First-principles data

Crystal	Case	Method	Remark	Highest recoil energy among the slab's silicon atoms [eV]	Highest recoil energy among the slab's nitrogen atoms [eV]	Highest recoil energy among the slab's fluorine atoms [eV]	Highest recoil energy among the slab's hydrogen atoms [eV]
restructured variant of non-crystalline Si3N4 carrying both NH and F	one impact of a neutral 25 eV Ar atom, incident along the normal, on a line that passes 0.33 Å from H 1.0 Å below the top and 0.78 Å from N 1.8 Å below the top, slab at 0 K	r²SCAN molecular dynamics	the total energy wasn't well conserved; one trajectory, not a mean; a learned potential made the glass	1.90	5.47	1.63	3.04